Simulation summary

MACE-MPA-0 (machine-learned potential) run on ordered Ba3Al0.5In1.5O6 (Amm2) finished: average volume per atom = 17.4 Å3/atom
PET-OMat-S (machine-learned potential) run on Nb2NiGe2 (C2/m) finished: average volume per atom = 15.5 Å3/atom